With SevenNet-l3i5 (machine-learned potential), we obtain for ordered Zr0.75Ti0.25O2 in Amm2, #38 a formation energy of -3.2 eV per atom.